Computed values

Task: estimate the PBEsol on r²SCAN geometries result for the model's 10 Ta atoms bonded to six N and one Ta in the electrode in a stack of amorphous SiO2 film with TaN(001) top and bottom electrodes and 4.0 × 10¹⁴ cm⁻² of extra oxygen (remark: atoms' shifts narrowly missed their lab check; one small model of the interface).
Answer: average initial-state shift of the tantalum 4f binding energy with respect to its mean value inside the electrode -0.25 eV, minimum Ta 4f initial-state CLS with respect to the average line position in the electrode interior -0.35 eV and maximum Ta 4f initial-state CLS with respect to the average line position in the electrode interior -0.16 eV

Q: What does PBEsol on r²SCAN geometries give for the model's 17 Ta atoms bonded to five N and one O in the electrode in a stack of (001)-oriented monoclinic HfO2 between (001)-oriented TaN electrodes (remark: atoms' shifts narrowly missed their lab check; one small model of the interface; the stack has a lower, rebuilt form)?
A: The average initial-state shift of the tantalum 4f binding energy with respect to its mean value inside the electrode is 0.25 eV, the minimum Ta 4f initial-state CLS with respect to the average line position in the electrode interior is -0.14 eV and the maximum Ta 4f initial-state CLS with respect to the average line position in the electrode interior is 0.58 eV.